Crystal; Case; Functional; Remark; Workfunction [eV]
HgSiS3; sheet; hybrid DFT (HSE06); doubtful: this k-mesh is coarse for a metal; 4.9